Calculated properties

* bare Mo(110) versus amorphous Si3N4 with 4.3 NH2 and 4.3 NH per nm², initial uptake of bis(ethylbenzene)molybdenum after the inhibitor acetic acid (100 Pa; a layer with a one-molecule gap in each cell wherever it stays), precursor at 10 Pa: transition-state theory on r²SCAN+rVV10 (no better than guessing on published processes) (remark: this method missed its lab check on sticking probabilities; first steps on ideal surfaces, not a film's selectivity; one patch of a glass that a learned potential made; the slab has a lower form; this approach missed its lab check on selectivity; uptake on Si3N4 is rough) log10 of the uptake selectivity for Mo(110) over Si$_{3}$N$_{4}$ (ratio of rates) at 150 °C 18.8
* the gas-phase dissociative electron attachment e⁻ + ZrMe → Zr⁻ + CH3: CCSD(T)//ωB97X-D3(BJ) (remark: not checked against measurements; a ground state's spin is unsure; spin-contaminated; an atom's spin-orbit lowering may be too small) thermochemical threshold at 0 K 2.26 eV
* W on Hf's site in a stack of orthorhombic Hf0.5Zr0.5O2 between W(001) electrodes, interface 1, 1.7 Å from the electrode's outer plane, site bound to 6 O, 7.5×10¹³ /cm²: DFT (PBEsol) (remark: one site in one model; the defect moves or rebonds away from this site; includes another atom's leaving its site; not checked against measurements) formation energy at the electrode's Fermi level (against bcc W and hcp Hf) 2.28 eV
* metathesis reaction Al(CH$_{3}$)$_{2}$Cl + AlI$_{3}$ → Al(CH$_{3}$)ClI + Al(CH$_{3}$)I$_{2}$ in the gas phase: ωB97X-D3(BJ) Al-I bond length in the first product (bond formed by the reaction) 2.44 angstrom, Al–I Mayer bond order in the first product (new bond) 1.22, q_Al (Hirshfeld, product 1) 0.50 e, d(Al–C) of the new bond in the second product 1.93 angstrom, Al-C Mayer BO (bond formed, product 2) 1.14, Hirshfeld charge of the aluminum atom in the second product 0.44 e
* (110) surface of molybdenum with a 2×1 superstructure of oxygen in threefold hollows at half-monolayer coverage, surface Mo atom (bonded to O and 10 Mo, and to O of the adsorbate; 1.1 Å below the adsorbate-free surface's top heavy atom) beside reacted acetylacetone (enol) (split into C5H7O2 (on Mo) and H (on Mo)), adsorbate coverage of 0.89 per nm²: r²SCAN ΔSCF on r²SCAN+rVV10 geometries (remark: its lab check passed, but had no case like this; other products may be lower) Mo 3d5/2 core-level binding energy (CLBE, Fermi-level reference, aligned to one measured peak) 228.15 eV, ΔBE(Mo 3d5/2) vs. the substrate peak 0.25 eV, Mo 3d5/2 XPS shift due to initial-state effects, measured from the substrate's own peak 0.39 eV, final-state component of the Mo 3d5/2 CLS (referenced to the substrate line) -0.14 eV
* Rh self-diffusion along the Σ11 (113)[1-10] symmetric tilt grain boundary in fcc Rh: DFT (PBEsol) (remark: the same calculation in r2SCAN missed its lab check) E$_{m}$ of the Rh vacancy along [1$\bar{1}$0] 0.82 eV, E$_{m}$ of the Rh vacancy along [33$\bar{2}$] 1.81 eV, Rh SIA migration energy along [1$\bar{1}$0] 0.72 eV, Rh SIA migration energy along [33$\bar{2}$] 1.00 eV
* clean a-InGaZnO$_{4}$ slab, C atom (bonded to 3 H and N; one of 6 alike) of intact adsorbed HfCp(NMe2)3, adsorbate coverage of 0.86 per nm²: r²SCAN+rVV10 (remark: one small patch, and a learned potential made the glass) shortest C–H bond length 1.08 angstrom, maximum C–H bond length 1.10 angstrom, d(C–N) 1.48 angstrom, height h above the top non-H atom of the adsorbate-free slab 1.2 angstrom
* reaction Ti(CH3NCH2)(N(CH3)2)2(Cp)* → Ti(N(CH3)2)2(Cp)* + CH3NCH2* on Si-terminated C49-TiSi2(021) (axes a < c < b): r²SCAN+rVV10//rev-vdW-DF2 (remark: the same calculation in rev-vdW-DF2 missed its lab check) E$_{a}$ from the adsorbed reactant 0.79 eV
* neutral Ni atom interacting with a neutral Hg atom in vacuum, lowest-lying state found, central collision (b = 0), energy in the centre-of-mass frame: scalar-relativistic Hartree-Fock (remark: not checked against measurements) distance of closest approach at 3000 eV 0.4859 angstrom
* the aqueous oxidation of the Ge-H bond of GeH(SiH3)F-H (a cluster model of SiGe) by HO2⁻, 3 further explicit waters, etchant at 1 mol/L, multistep oxidation: PBE0-D3(BJ)/SMD//B3LYP-D4 (remark: this method missed its lab check) ΔG(separated reactants → reactant complex) at 25 °C 18.6 kJ mol⁻¹, free energy of the adduct intermediate relative to the isolated reactants at 25 °C -13.4 kJ mol⁻¹, G(TS2) − G(separated reactants) for H–O bond making, Ge–H and O–O bond breaking and H transfer at 25 °C 87.9 kJ mol⁻¹, free energy of the product complex with respect to the isolated reactants at 25 °C -378.3 kJ mol⁻¹
* AuAl in #11, missing aluminum atom, cell_angle_beta 92: r2SCAN meta-GGA (remark: not checked against measurements) saddle-point volume minus initial-state volume for a jump along b 5.1 Å³, attempt frequency for hops along the b axis (Vineyard theory) 1.4 THz, absolute value of the imaginary vibrational frequency of the transition state for the hop along b 3.3 THz
* an isolated pair of neutral B and V atoms, lowest electronic state found, relative to the separate atoms: scalar-relativistic PBE0 (remark: not checked against measurements) interaction energy at a separation of 1.4 Å 0.571 eV, interaction energy at a separation of 1.5 Å -0.456 eV, interaction energy at a separation of 1.6 Å -0.994 eV
* interstitial O in a non-crystalline In-Ga-Zn mixed oxide (In:Ga:Zn = 2:3:1 by moles of metal), site optimized at q = 0 to a peroxide unit, with Ga neighbors 1.93 and 1.96 Å from one O and 2.00 and 2.07 Å from the other: r2SCAN meta-GGA (remark: a learned potential made the glass; not checked against measurements, and a related check on crystals missed; one site in one model; includes a lasting rearrangement of the glass) transition level ε(0/2-) measured from the VBM 0.90 eV
* diamond cubic elemental silicon, oxygen–carbon complex ($\mathrm{O_{i}}$–$\mathrm{C_{i}}$), charge +1, Cs symmetry, local vibrational mode: the 3rd highest of 4: r2SCAN meta-GGA kinetic energy distribution (KED) fraction for the O atom in the defect 0.82, kinetic energy distribution (KED) fraction for one silicon atom 1.76 Å from the defect's oxygen 0.07, kinetic energy distribution (KED) fraction for one silicon atom 1.77 Å from the defect's oxygen 0.06, kinetic energy distribution (KED) fraction for the C atom in the defect 0.02, tilt of the defect O atom's oscillation direction away from ⟨111⟩ 3 degrees
* Ga dangling bond (backed by two As and one O) with Si in place of the Ga near the interface of Al2O3 on cation-terminated In0.5Ga0.5As(001), 0.4 Å below interface 1 on the In$_{0.5}$Ga$_{0.5}$As side, top Al$_{2}$O$_{3}$/cation-terminated In$_{0.5}$Ga$_{0.5}$As(001) interface: HSE06 hybrid DFT (remark: one site in one model) total spin magnetic moment (q = -1) 1 Bohr magnetons, length of the shortest bond formed by the Si atom, with As, charge state -1 2.449 angstrom, intrinsic atomic orbital charge, Si atom, q = -1 0.07 e, Hirshfeld spin on the main spin-bearing atom, Si, q = -1 0.52 Bohr magnetons
* low quartz (silicon(IV) oxide), osmium-on-silicon substitution, net spin moment: 1 μB for charge +1, 0 μB for charge 0: DD-r²SCAN (remark: the spin is unsure; such barriers missed their lab check, and real ones can be far lower) Marcus barrier height for hole trapping at the defect with charge 0 2.37 eV
* amorphous Ta$_{2}$O$_{5}$ with 4.7 OH/nm², reaction [C2H3O2]H* + Hf(NMe2)4 → [C2H3O2]Hf(NMe2)3* + HNMe2 (Hf(NMe2)4 = tetrakis(dimethylamido)hafnium) at a full inhibitor layer of acetic acid (bound by AcOH + OH* → C2H3O2* + H2O; 3.9 per nm²), 1.27 nm² slab cell, gas phase at 10 Pa: transition-state theory on HSE06-D3(BJ)//r²SCAN+rVV10 (remark: not checked against measurements; an upper limit; one patch of a glass that a learned potential made; the slab has a lower form; with estimated vibrations) common logarithm of the net per-site reaction rate in s⁻¹ at 150 °C, competition from other reactions ignored 4.1, common logarithm of the net per-site reaction rate in s⁻¹ at 250 °C, competition from other reactions ignored 4.1, common logarithm of the net per-site reaction rate in s⁻¹ at 350 °C, competition from other reactions ignored 4.0
* a shorted capacitor of polar (Pca21) Hf0.5Zr0.5O2 (001) between W(110) electrodes, 8 cation planes thick, ordered alloy, bcc W strained to fit the film, abrupt single-domain model, polarization counted from cubic fluorite, with Nb in place of all the outermost cations and 1/2 O added for each outermost cation at its top interface: r²SCAN+rVV10 (remark: not checked against measurements) polarisation-induced change in mean electron barrier Δφ$_{n}$ (both interfaces, up state minus down state) -0.28 eV, energy difference between the two polarisation directions (upward minus downward) -0.63 J/m2, top-electrode voltage at which both polarization states are equally stable (to first order) 0.55 V
* amorphous multicomponent oxide with In, Ga and Zn cations in a mole ratio of 1:2:1, Zn atom (bonded to 5 O; 3.94 Å from the defect) at interstitial H (charge -1; as a hydroxyl; nearest metals Zn at 2.4 Å, Ga at 2.5 Å, Zn at 2.6 Å, Ga at 2.7 Å and Zn at 2.7 Å): LAK on r²SCAN geometries (remark: such values missed their lab check; a learned potential made the glass; it may ionize in a larger cell; metals trap two of the electrons, and in HSE06 such forms are almost never as stable as charge +1) C_Q (e²qQ/h) of ⁶⁷Zn 17.9 MHz
* single copper atom on the (111) face of silver: DFT (PBEsol) (remark: the same calculation in r2SCAN+rVV10 missed its lab check on barriers) minimum activation energy for surface diffusion by hopping 0.088 eV
* amorphous multicomponent oxide with In, Ga and Zn cations in a mole ratio of 2:2:1, O atom (bonded to 3 Ga at 1.85 to 2.05 Å), defect-free quenched configuration #3: r2SCAN meta-GGA (remark: such values missed their lab check; a learned potential made the glass) ¹⁷O QCC (C_Q) 5.45 MHz, asymmetry parameter η of the electric field gradient tensor 0.35
* the aqueous reaction H2O2 + GeH(OH)(GeH3)2 → H2O + GeH(OOH)(GeH3)2, undissociated molecules at 1 mol/L in pure water, no explicit solvent: LC-ωPBE-D3(BJ)/SMD//B3LYP-D4 (remark: checked against only a few measurements) ΔG$_{rxn}$ at 25 °C 6.6 kJ mol⁻¹
* monoclinic (P21/c) Hf0.5Zr0.5O2 with Sr on 6.25% of the cation sites and compensating vacancies on 3.12% of the O sites, stress-free, one quasi-random Hf15Zr15Sr2O62 cell: r2SCAN meta-GGA (remark: not checked against measurements) average high-frequency dielectric constant ε$_{∞}$ 4.59
* amorphous HfO$_{2}$ bearing 6.7 fluorine atoms per square nanometer, C atom (bonded to H, N and C; one of 2 alike) of intact adsorbed pyridine, adsorbate coverage of 0.84 per nm²: HSE06 ΔSCF on r²SCAN+rVV10 geometries (remark: its lab check passed, but had no case like this; one small patch, and a learned potential made the glass; the surface is metastable, as it has a lower form) C 1s binding energy (referenced to the vacuum level of the adsorbate-free surface, calibrated to one measured line) 291.71 eV